Simulation summary

## Ta4RhCo [P4/mcc, no. 124]
r2SCAN meta-GGA results
a-axis length: 6.181 angstrom
unit-cell parameter c: 5.070 angstrom
volumetric mass density: 15.19 g/cc
mean nearest-neighbour (NN) spacing: 2.570 angstrom
shortest interatomic distance: 2.535 angstrom